Calculated properties

When Zr on Ru's site at the antiphase boundary on (110) in RuAl [Pm-3m] (with a shift of 1/2[1-11], after sliding sideways from the ideal structure) is calculated with r2SCAN, the shortest interatomic distance from Zr at the site adjacent to the fault plane (closest site) is 2.692 Å, the QTAIM charge of Zr at a site remote from the fault is 1.33 e, the shortest interatomic distance to Zr at a site far from the fault is 2.791 Å and the ΔV_rel at a site remote from the fault plane is 10.7 Å³.
When Zr_W at the 1/2⟨111⟩ screw dislocation in W [Im-3m] (1/2⟨111⟩ dislocation, line along ⟨111⟩, one defect every 8.2 Å along the dislocation) is calculated with PBEsol, the nearest-neighbor distance of Zr at the dislocation core is 2.72 Å, the Löwdin atomic charge of Zr at the dislocation core is -0.08 e, the core-centre distance of the minimum-energy site is 1.5 Å and the excess Voronoi volume of its most stable site in the clean dislocation core is 3.4 %.